Simulation summary

Formula & Symmetry & System & Theory & Remark & Result \\
\hline
cubic Ga₄Cr & #229 & valence-band holes & HSE06+SOC & - & Seebeck coefficient at 900 K (doping 1e+18 per cm³) 23 μV/K; Seebeck coefficient at 900 K (doping 1e+19 per cm³) 25 μV/K; Seebeck coefficient at 900 K (doping 1e+20 per cm³) 41 μV/K; Seebeck coefficient at 900 K (doping 1e+21 per cm³) 86 μV/K \\
La3SiO2N3 & Fmm2 & - & r²SCAN & - & powder d 2.36 pm/V; largest d with pump and harmonic polarised alike 5.02 pm/V; Miller ratio 0.016 pm/V \\
trigonal nickel tantalate & #150 & - & r2SCAN+U and HSE06 & - & largest longitudinal e 0.06 C/m²; largest longitudinal d 0.3 pC/N; largest shear d 6.0 pC/N; size of hydrostatic d 0.0 pC/N; largest longitudinal g 1.5 mV m/N; largest thickness coupling k2 0.0 % \\
wurtzite GeSi & #186 & - & r²SCAN & - & electronic permittivity 12.6; ionic permittivity 0.01; refractive index 3.55; birefringence 0.137; reflectance below the gap 0.314; electronic polarisability 8.08 Å³ per formula unit \\
Rb2KScF6 & P21/c & - & r²SCAN & - & isochoric specific heat at 298 K 0.608 J/(g K) \\
monoclinic Dy₂Na₂B₂TeO₁₀ & #14 & - & r²SCAN & without LO-TO splitting & highest zone-center phonon 1378 cm-1 \\
triclinic AuCuF₄ & #2 & at 300 K & r²SCAN & - & median speed (heat carriers along the best direction) 1.3 km/s; median lifetime (heat carriers along the best direction) 4.0 ps \\
monoclinic ScYSrTe₄ & #10 & - & r2SCAN and r2SCAN+rVV10 & - & static dielectric constant 15.8 \\